Simulation summary

At the DFT (r2SCAN) level, Ca2Ag5Ga2 (P4/mmm) shows a real part of the dielectric function at 633 nm of -15 and an Im(ε) at 633 nm of 12.
At the DFT (r2SCAN) level, Sr2Zn4GaSi3 (P-4m2) shows a real part of the dielectric function at 633 nm of 11 and an Im(ε) at 633 nm of 17.
According to DFT (r2SCAN), TiNb2Rh9 (P4/mmm) has a real part of the dielectric function at 633 nm of 2.9 and an Im(ε) at 633 nm of 44.
According to DFT (r2SCAN), tetragonal yttrium gold aluminum silicide Y2Au4AlSi3 (P-4m2, tetragonal) has a real part of the dielectric function at 633 nm of 7.0 and an Im(ε) at 633 nm of 21.
According to DFT (r2SCAN), tetragonal BaPt2Zn9 intermetallic (I4_1/amd, tetragonal) has a real part of the dielectric function at 633 nm of -10 and an Im(ε) at 633 nm of 20.
At the DFT (r2SCAN) level, tetragonal Ag9Zn2Ga intermetallic (P4/mmm, tetragonal) shows a real part of the dielectric function at 633 nm of -20 and an Im(ε) at 633 nm of 7.3.
At the DFT (r2SCAN) level, tetragonal SrPd4Ga2 intermetallic (P4_2/mnm, tetragonal) shows a real part of the dielectric function at 633 nm of -6.5 and an Im(ε) at 633 nm of 18.
At the DFT (r2SCAN) level, hexagonal lanthanum rhodium telluride LaRhTe (P6_3/mmc, hexagonal) shows a real part of the dielectric function at 633 nm of 14 and an Im(ε) at 633 nm of 14.
At the DFT (r2SCAN) level, monoclinic Y2Ir2Zn3 intermetallic (C2/m, monoclinic) shows a real part of the dielectric function at 633 nm of -5.5 and an Im(ε) at 633 nm of 15.
According to DFT (r2SCAN), Hf2RuZn (P4/mmm) has a real part of the dielectric function at 633 nm of 4.6 and an Im(ε) at 633 nm of 24.
At the DFT (r2SCAN) level, hexagonal niobium chromium silicide Nb2Cr3Si (P6_3/mmc, hexagonal) shows a real part of the dielectric function at 633 nm of 1.6 and an Im(ε) at 633 nm of 35.
According to DFT (r2SCAN), orthorhombic titanium iron silicide TiFe6Si5 (Immm, orthorhombic) has a real part of the dielectric function at 633 nm of 19 and an Im(ε) at 633 nm of 16.